HISS+SOC gives monoclinic Ag1 Au1 Cu2 In4 Ni2 [Cm, No. 8] a density of states within about 0.4 eV of the Fermi level of 0.317 states/eV per atom.